When a surface Hf atom (bonded to 6 O, and to O of the adsorbate; 1.5 Å below the adsorbate-free surface's top heavy atom; one of 2 alike) beside intact adsorbed Ti(OiPr)4 on hydroxylated monoclinic HfO2(-111), with 2.3 terminal OH and 2.3 bridging OH per nm² (coverage 0.57 per nm²) is calculated with PBEsol ΔSCF on r2SCAN+rVV10 geometries (remark: its lab check passed, but had no case like this; its calibration, in a metal, may not carry over; less sure for a transition metal in a compound), the Hf 4f7/2 core-level binding energy (CLBE, from the surface's pre-adsorption vacuum level, aligned to one measured peak) is 20.94 eV.